Calculated properties

With r2SCAN+rVV10, we obtain for a rearranged form of bare β-Ga2O3(010), after adsorbing 15.3 HF per nm² (1.37 nm² cell) (remark: a rebuilt layer, which a real surface needn't reach; from a provisional projection) a pre-modification mean ICOHP of the back bonds to Ga that survive, at surface O that becomes bonded to 1 added H of -5.41 eV and a final-state average ICOHP of the unbroken back bonds to Ga of surface O atoms having 1 added H neighbors of -5.31 eV.
With r2SCAN+rVV10, we obtain for pristine GaN(10-10) after adsorption of 9.1 HCl/nm² (surface unit cell of 0.99 nm²) (remark: a rebuilt layer, which a real surface needn't reach; from a provisional projection) a pre-modification mean ICOHP of the back bonds to Ga that survive, at surface N that becomes bonded to 1 added H of -6.60 eV and a final-state average ICOHP of the unbroken back bonds to Ga of surface N atoms having 1 added H neighbors of -5.69 eV.
Calculations on GaAs(110) slab, initially bare, with Cl surface coverage of 11.8 atoms per square nanometre (surface unit cell of 1.35 nm²) with r2SCAN+rVV10 (remark: a rebuilt layer, which a real surface needn't reach; from a provisional projection) yield an average ICOHP per intact As–Ga backbond prior to modification, for raised surface As coordinated to 1 added Cl of -5.55 eV and an ICOHP_avg of retained As–Ga back bonds following the modification step (lifted surface As coordinated by 1 introduced Cl) of -5.26 eV.